Calculated properties

Task: estimate the r²SCAN+rVV10 result for the reaction O-Ti(OiPr)3* + H2O → O-Ti(OH)(OiPr)2* + iPrOH (co-reactant's ligand exchange; following O-H* + Ti(OiPr)4 → O-Ti(OiPr)3* + iPrOH; the grafted Ti is bonded to two O of the surface) on hydroxylated monoclinic HfO2(-111), with 2.3 terminal OH and 2.3 bridging OH per nm² (1.31 nm² cell).
Answer: Ti-O bond length of the newly formed bond in the product 1.98 Å